Calculations on the recoil ejection of Ni from the surface of bare Ni(111) (kick along the outward normal to the Ni atom, which has 9 Ni-Ni bonds to the surface and is outermost, 0.62 nm² cell at 0 K) with r2SCAN molecular dynamics (remark: not checked against measurements) yield an outward kinetic energy left to the Ni once it has escaped (estimated after a recoil of 6.479 eV) of 0.28 eV and an outward kinetic energy left to the Ni once it has escaped (estimated after a recoil of 8.567 eV) of 2.42 eV.